First-principles data

crystal  space group  theory  remark  result
Al2GeO7Sr2  P2_1  r2SCAN meta-GGA  signs depend on the cell's orientation  piezoelectric charge coefficient d14 -0.3 pC/N; piezoelectric charge coefficient d16 0.8 pC/N; piezoelectric charge coefficient d21 0.0 pC/N; piezoelectric charge coefficient d22 0.0 pC/N; piezoelectric charge coefficient d23 -0.5 pC/N; piezoelectric charge coefficient d25 6.1 pC/N
Ge3O12Sb4  I-43d  r2SCAN meta-GGA  signs depend on the cell's orientation  piezoelectric charge coefficient d14 -1.9 pC/N
HgMgTe2  I-42d  r2SCAN+rVV10 and r2SCAN  signs depend on the cell's orientation  piezoelectric charge coefficient d14 6.0 pC/N; piezoelectric charge coefficient d36 4.2 pC/N
SrAlSiN3  P21  r2SCAN meta-GGA  signs depend on the cell's orientation  piezoelectric charge coefficient d14 -3.4 pC/N; piezoelectric charge coefficient d16 4.1 pC/N; piezoelectric charge coefficient d21 0.7 pC/N; piezoelectric charge coefficient d22 -0.1 pC/N; piezoelectric charge coefficient d23 0.5 pC/N; piezoelectric charge coefficient d25 -0.9 pC/N
Gd5Mo2O12  P1  r2SCAN+U and HSE06  signs depend on the cell's orientation  piezoelectric charge coefficient d11 -2.0 pC/N; piezoelectric charge coefficient d12 -1.1 pC/N; piezoelectric charge coefficient d13 1.9 pC/N; piezoelectric charge coefficient d14 -2.6 pC/N; piezoelectric charge coefficient d15 0.9 pC/N; piezoelectric charge coefficient d16 -0.9 pC/N
wurtz-kesterite Li2S4SnZn  -  r2SCAN meta-GGA  signs depend on the cell's orientation  piezoelectric charge coefficient d11 -5.3 pC/N; piezoelectric charge coefficient d12 2.0 pC/N; piezoelectric charge coefficient d13 4.0 pC/N; piezoelectric charge coefficient d15 -0.9 pC/N; piezoelectric charge coefficient d24 0.9 pC/N; piezoelectric charge coefficient d26 9.0 pC/N
CrMn2O6Ta  R3  r2SCAN+U and HSE06  signs depend on the cell's orientation  piezoelectric charge coefficient d11 -0.1 pC/N; piezoelectric charge coefficient d14 -0.1 pC/N; piezoelectric charge coefficient d15 1.1 pC/N; piezoelectric charge coefficient d22 0.1 pC/N; piezoelectric charge coefficient d31 -3.1 pC/N; piezoelectric charge coefficient d33 10.0 pC/N
RbZnPO4  P21  r2SCAN meta-GGA  signs depend on the cell's orientation  piezoelectric charge coefficient d34 -3.0 pC/N; piezoelectric charge coefficient d36 -0.7 pC/N
Ba2WO3F4  Cc  r2SCAN meta-GGA  signs depend on the cell's orientation  piezoelectric charge coefficient d31 -3.4 pC/N; piezoelectric charge coefficient d32 -1.5 pC/N; piezoelectric charge coefficient d33 4.8 pC/N; piezoelectric charge coefficient d35 -9.3 pC/N
Cu4Te4Zr  I-42m  r2SCAN+rVV10 and r2SCAN  signs depend on the cell's orientation  piezoelectric charge coefficient d14 0.4 pC/N; piezoelectric charge coefficient d36 -0.5 pC/N
Ga2Mg3S6  R3  r2SCAN meta-GGA  signs depend on the cell's orientation  piezoelectric charge coefficient d11 -2.1 pC/N; piezoelectric charge coefficient d14 1.2 pC/N; piezoelectric charge coefficient d15 -9.3 pC/N; piezoelectric charge coefficient d22 0.1 pC/N; piezoelectric charge coefficient d31 -3.0 pC/N; piezoelectric charge coefficient d33 4.6 pC/N
Ti3TeO8  P1  r2SCAN meta-GGA  signs depend on the cell's orientation  piezoelectric charge coefficient d11 -7.1 pC/N; piezoelectric charge coefficient d12 -6.3 pC/N; piezoelectric charge coefficient d13 -9.5 pC/N; piezoelectric charge coefficient d14 -7.8 pC/N; piezoelectric charge coefficient d15 1.3 pC/N; piezoelectric charge coefficient d16 11.3 pC/N
Mn3O8Te  P1  r2SCAN+U and HSE06  signs depend on the cell's orientation  piezoelectric charge coefficient d21 -0.5 pC/N; piezoelectric charge coefficient d22 -0.1 pC/N; piezoelectric charge coefficient d23 0.2 pC/N; piezoelectric charge coefficient d24 -4.3 pC/N; piezoelectric charge coefficient d25 -5.2 pC/N; piezoelectric charge coefficient d26 0.8 pC/N
AuGeLa3S7  P6_3  r2SCAN meta-GGA  signs depend on the cell's orientation  piezoelectric charge coefficient d14 -2.5 pC/N; piezoelectric charge coefficient d15 -6.6 pC/N; piezoelectric charge coefficient d31 -5.5 pC/N; piezoelectric charge coefficient d33 9.4 pC/N
Ag3Ge5P6  I-43m  r2SCAN meta-GGA  signs depend on the cell's orientation  piezoelectric charge coefficient d14 -2.2 pC/N
RbS8V5  Cm  r2SCAN+U and HSE06  signs depend on the cell's orientation  piezoelectric charge coefficient d21 -0.5 pC/N; piezoelectric charge coefficient d22 -1.0 pC/N; piezoelectric charge coefficient d23 0.6 pC/N; piezoelectric charge coefficient d24 -1.3 pC/N; piezoelectric charge coefficient d25 0.2 pC/N; piezoelectric charge coefficient d26 2.7 pC/N
CoGaAlO4  P41  r2SCAN+U and HSE06  signs depend on the cell's orientation  piezoelectric charge coefficient d14 0.2 pC/N; piezoelectric charge coefficient d15 -0.1 pC/N; piezoelectric charge coefficient d31 -0.1 pC/N; piezoelectric charge coefficient d33 0.1 pC/N
B4BiGa3O12  R32  r2SCAN meta-GGA  signs depend on the cell's orientation  piezoelectric charge coefficient d11 3.1 pC/N; piezoelectric charge coefficient d14 -5.2 pC/N
BeS2Zn  Pna2_1  r2SCAN meta-GGA  signs depend on the cell's orientation  piezoelectric charge coefficient d15 1.1 pC/N; piezoelectric charge coefficient d24 0.8 pC/N; piezoelectric charge coefficient d31 0.3 pC/N; piezoelectric charge coefficient d32 0.3 pC/N; piezoelectric charge coefficient d33 -0.1 pC/N
BiInPd2Zr2  I-42d  r2SCAN meta-GGA  signs depend on the cell's orientation  piezoelectric charge coefficient d14 0.3 pC/N; piezoelectric charge coefficient d36 0.7 pC/N
In4N12P6S  Cm  r2SCAN meta-GGA  signs depend on the cell's orientation  piezoelectric charge coefficient d11 -14.4 pC/N; piezoelectric charge coefficient d12 -0.9 pC/N; piezoelectric charge coefficient d13 -1.4 pC/N; piezoelectric charge coefficient d15 -3.3 pC/N; piezoelectric charge coefficient d24 -10.5 pC/N; piezoelectric charge coefficient d26 -5.6 pC/N
CsBeAsO4  Pna21  r2SCAN meta-GGA  signs depend on the cell's orientation  piezoelectric charge coefficient d15 -8.2 pC/N; piezoelectric charge coefficient d24 -3.7 pC/N; piezoelectric charge coefficient d31 -4.5 pC/N; piezoelectric charge coefficient d32 -0.4 pC/N; piezoelectric charge coefficient d33 3.9 pC/N
Ge2La6MgSe14  P3  r2SCAN+rVV10 and r2SCAN  signs depend on the cell's orientation  piezoelectric charge coefficient d11 0.1 pC/N; piezoelectric charge coefficient d14 0.6 pC/N; piezoelectric charge coefficient d15 5.9 pC/N; piezoelectric charge coefficient d22 -0.5 pC/N; piezoelectric charge coefficient d31 8.6 pC/N; piezoelectric charge coefficient d33 -15.4 pC/N
P5Sb  Cm  r2SCAN+rVV10 and r2SCAN  signs depend on the cell's orientation  piezoelectric charge coefficient d11 -14.3 pC/N; piezoelectric charge coefficient d12 1.8 pC/N; piezoelectric charge coefficient d13 4.2 pC/N; piezoelectric charge coefficient d15 2.6 pC/N; piezoelectric charge coefficient d24 -0.6 pC/N; piezoelectric charge coefficient d26 -1.2 pC/N
NbPt2ScSn2  Pmn2_1  r2SCAN meta-GGA  signs depend on the cell's orientation  piezoelectric charge coefficient d15 2.4 pC/N; piezoelectric charge coefficient d24 -1.8 pC/N; piezoelectric charge coefficient d31 0.7 pC/N; piezoelectric charge coefficient d32 -1.1 pC/N; piezoelectric charge coefficient d33 0.3 pC/N
Sn2SeS3  Pm  r2SCAN+rVV10 and r2SCAN  signs depend on the cell's orientation  piezoelectric charge coefficient d31 0.0 pC/N; piezoelectric charge coefficient d32 0.8 pC/N; piezoelectric charge coefficient d33 -0.8 pC/N; piezoelectric charge coefficient d35 3.2 pC/N
In2SSe3Zn  P1  r2SCAN+rVV10 and r2SCAN  signs depend on the cell's orientation  piezoelectric charge coefficient d31 2.3 pC/N; piezoelectric charge coefficient d32 -1.7 pC/N; piezoelectric charge coefficient d33 -0.5 pC/N; piezoelectric charge coefficient d34 0.7 pC/N; piezoelectric charge coefficient d35 0.3 pC/N; piezoelectric charge coefficient d36 8.2 pC/N
CdMoTeO6  P-421m  r2SCAN+rVV10 and r2SCAN  signs depend on the cell's orientation  piezoelectric charge coefficient d14 -37.1 pC/N; piezoelectric charge coefficient d36 -5.9 pC/N
gamma-O2Te  P2_12_12_1  r2SCAN meta-GGA  signs depend on the cell's orientation  piezoelectric charge coefficient d14 -3.3 pC/N; piezoelectric charge coefficient d25 12.6 pC/N; piezoelectric charge coefficient d36 0.8 pC/N
Ba2SSe3  P1  r2SCAN+rVV10 and r2SCAN  signs depend on the cell's orientation  piezoelectric charge coefficient d31 -1.7 pC/N; piezoelectric charge coefficient d32 1.7 pC/N; piezoelectric charge coefficient d33 0.3 pC/N; piezoelectric charge coefficient d34 1.8 pC/N; piezoelectric charge coefficient d35 -0.3 pC/N; piezoelectric charge coefficient d36 0.5 pC/N
GaMoO4  I4_1md  r2SCAN+U and HSE06  signs depend on the cell's orientation  piezoelectric charge coefficient d15 0.6 pC/N; piezoelectric charge coefficient d31 1.3 pC/N; piezoelectric charge coefficient d33 -7.4 pC/N
FeGa2Se4  P-42m  r2SCAN and PBEsol+U  signs depend on the cell's orientation  piezoelectric charge coefficient d14 0.6 pC/N; piezoelectric charge coefficient d36 -2.5 pC/N